Calculated properties

RPBE predicts that L21 Ni2ZnGe (remark: not checked against measurements) has an electron-phonon coupling constant λ of 0.954, an electron–phonon transport coupling parameter of 1.23 and an ω_log of 7.16 meV.